At the DFT-HSE06 level, Gd on Bi's site in BiSbTe3 (P2/m) (an ordered alloy) (remark: this method missed its lab check) shows a stable dopant charge state q (the only one) of 0.00 e.
According to DD-RSH-CAM, a Bi atom occupying an As lattice site in luzonite-type Ga3AlAs4 (atomically ordered alloy) has a stable dopant charge state q (the only one) of 0.00 e.